{"formula": "bixbyite In2O3", "case": "tellurium incorporated on the oxygen sublattice, spin-polarized, total moment 0 μB at charge state +6 and 1 μB at charge state +5, not the lowest-energy structure but a metastable one at charge state +6", "xc": "HSE06", "remark": "it has rearranged away from the named sites; a lower state was found; one charge is never the lowest (negative U); an unsure charge correction; one vibration describes it poorly; from an extrapolated curve; such barriers missed their lab check, and real ones can be far lower", "electron capture barrier Eb (classical, CCD, initial charge state q = +6) [eV]": 0.12, "activation barrier for capture of an electron at charge +6, Marcus model [eV]": 0.04}